formula	symmetry	system	functional	remark	result
the gas-phase ligand exchange SiHCl3 + Zn(C2H5)2 → SiHCl2CH2CH3 + Zn(C2H5)Cl	-	-	ωB97X-D3(BJ)	-	reaction entropy at 298 K and 1 bar -1.9 J/(mol K); zero-point contribution to the reaction enthalpy 3.5 kJ/mol
Au	Fm-3m	jump of one solute Ge atom into a neighboring Au vacancy, 2.92 Å jump with fractional vector 0, 0.5, 0.5	DFT-r2SCAN	not checked against measurements	energy barrier 0.17 eV
amorphous InGaZnO4	-	In atom (with a share of the trapped electrons; neighbours O at 2.10, 2.23, 2.25, 2.36 and 2.44 Å; nearest metal In at 2.79 Å; 5.1 Å from the defect) at interstitial H (charge -1; as a hydroxyl; nearest metals Zn at 2.4 Å, Ga at 2.5 Å, Ga at 2.5 Å, In at 2.7 Å and Zn at 3.2 Å)	HSE06 ΔSCF on r2SCAN geometries	not checked against measurements; a learned potential made the glass; metals trap two of the electrons, and in HSE06 such forms are almost never as stable as charge +1; includes a lasting rearrangement of the glass; without the cell's charged background, about 0.2 eV higher per unit of positive charge	core-level In 3d binding-energy shift (relative to its element's mean in the defect-free film) -0.41 eV
monoclinic HfO2	P21/c	interstitial C, net spin 1 μB at charge +3 and 0 μB at charge +2, in a metastable form at charge +3	DFT-HSE06	one charge is never the lowest (negative U); such barriers missed their lab check, and real ones can be far lower	classical capture barrier from the configuration-coordinate curves (electron capture at charge +3) 1.63 eV; Marcus capture barrier (electron capture at charge +3) 2.13 eV
ZrO2 (Pca2₁)	-	(111) film at +2% biaxial strain, uniform polarization reversal with the polar and spacer layers swapping roles	r2SCAN+rVV10	not checked against measurements	spontaneous polarization (half the charge switched along c) 47.6 μC/cm²; spontaneous polarization (normal to the film) 27.2 μC/cm²
nitrogen impurity at the CSL Σ3 (111)[1-10] symmetric tilt boundary in face-centred cubic rhodium	-	substituting for Rh 3.3 Å from the boundary plane, one solute atom per 0.75 nm²	DFT-r2SCAN	this method missed its lab check; the solute relaxes over 1 Å off that site	segregation energy from an interstitial site in bulk Rh (negative if bound) 0.82 eV
one added water molecule (whole or as two hydroxyls) in amorphous In-Ga-Zn oxide (In:Ga:Zn = 3:2:1)	-	at a site beside a void where it rests at charge 0 as two hydroxyls, with O bonded to Ga at 1.96 Å, In at 2.11 Å, and O bonded to Ga at 2.01 Å, Zn at 2.15 Å, In at 2.28 Å	HSE06 (relaxed in HSE06)	a learned potential made the glass; not checked against measurements, and a related check on crystals missed; one site in one model	energy as two hydroxyls less that as the whole molecule -0.81 eV
BH2OH adsorbed on the Ru (0001) facet	-	-	optB88-vdW//rev-vdW-DF2	the same calculation in rev-vdW-DF2 missed its lab check on binding energies	harmonic free energy of adsorption at 10 Pa (200 °C) -0.69 eV; harmonic free energy of adsorption at 10 Pa (300 °C) -0.43 eV; harmonic free energy of adsorption at 10 Pa (400 °C) -0.17 eV
wurtzite GaN	P63mc	Si on Ga's site next to a vacancy of Ga, charge +1, spin 3/2, about C1 symmetry, nucleus: Ga with 4 N at 1.92 to 1.98 Å, 4.75 Å from the atom with the most spin	PBEsol on HSE06 geometries	a state with opposed spins is lower; the ground state is unsure; the isotropic part lacks core polarization	isotropic ⁶⁹Ga hyperfine coupling a -29.8 MHz; axial ⁶⁹Ga hyperfine coupling b (A∥ = a + 2b) 0.41 MHz
first transition state in the aqueous cleavage of the Si-O bond of SiF3-OSiH3 (a cluster model of SiO2) by HF with HCl	-	3 further explicit waters, etchant at 1 mol/L, its parts already together, associative path; at this point: Si-F forms and H transfer	ωB97M-V/SMD//B3LYP-D4	-	Si-O Wiberg bond order (bond to the leaving group) 0.78; intrinsic atomic orbital charge on the central Si 2.09 e; intrinsic atomic orbital charge on the leaving O -1.02 e; Si-F Wiberg bond order (forming bond) 0.18
a free-standing (011) film of 4 cation layers cut from polar orthorhombic (Pca21) Hf0.5Zr0.5O2	-	polar axis c, Hf and Zr in alternate planes, bare	r2SCAN+rVV10	this method missed its lab check; it may have no barrier to the lower form; only metastable	change from the bulk in the spacing between cation layers 1 and 2 (counted from the polarization's positive face) -9.5 %; change from the bulk in the spacing between cation layers 2 and 3 (counted from the polarization's positive face) 12.4 %; change from the bulk in the spacing between cation layers 3 and 4 (counted from the polarization's positive face) -17.4 %
COOH adsorbed on Mo(110) precovered with 10.7 O per nm²	-	1.12 nm² cell	rev-vdW-DF2	the layer has a lower arrangement that the search missed	net Bader charge on the adsorbate -0.74 e; work function change on adsorption 0.02 eV; highest harmonic wavenumber of the adsorbate 3452 cm-1
clean (110) surface of RuAl	-	Ge atom (in GeH2; bonded to 2 H, and to 2 Ru of the surface) of reacted GeH4 (split into GeH2 (on Ru) and 2 × H (on Ru)), coverage 1.00 per nm²	RPBE ΔSCF on r2SCAN+rVV10 geometries	its lab check passed, but had no case like this; a 3p hole stands in for the 3d one; other products may be lower	core-level Ge 3d5/2 binding energy (from the Fermi level, calibrated to one measured line) 28.63 eV
Ta3N5	Cmcm	P on N's site, on the 8f site with 4 Ta neighbours at a mean 2.12 Å	r2SCAN with HSE06 band edges	a further charge may be stable; a charge may not be stable	lowest stable charge 0.00 e
a-InGaZnO (In:Ga:Zn = 1:1:2)	-	Zn atom (bonded to 4 O; 3.57 Å from the defect) at an O vacancy (charge 0; the missing O was bonded to 1 In, 1 Ga and 2 Zn; nearest metals Zn at 1.6 Å, In at 1.9 Å, Zn at 2.3 Å, Ga at 2.5 Å and Zn at 3.2 Å)	DFT-r2SCAN	not checked against measurements; a learned potential made the glass; it may ionize in a larger cell; includes a lasting rearrangement of the glass; with the core hole its sign may differ	initial-state Zn 1s binding-energy shift (relative to its element's mean in the defect-free film) -0.62 eV; initial-state Zn 1s binding-energy shift (relative to the same atom without the defect) -0.08 eV
LuNi2Si2	I4/mmm	(001) top surface, current along [100], single crystal with fully diffuse surfaces	r2SCAN + a Boltzmann size-effect model	not checked against measurements; its bulk resistivity comes from a calculation that missed its lab check	thin-film resistivity at 295 K (5 nm thick) 32.3 μΩ cm; thin-film resistivity at 295 K (10 nm thick) 26.8 μΩ cm; thin-film resistivity at 295 K (20 nm thick) 23.7 μΩ cm